Simulation summary

Bi on Zr's site in monoclinic ZrO2 in P21/c (charge 0, spin 1/2, about C1 symmetry, nucleus: Zr with 7 O at 2.05 to 2.28 Å, 3.95 Å from the atom with the most spin) was studied in DFT-HSE06 (remark: this charge is never the stable one; the isotropic part is numerically unsure by about 3 MHz; the isotropic part lacks core polarization), where its isotropic ⁹¹Zr hyperfine coupling a equals -4.19 MHz.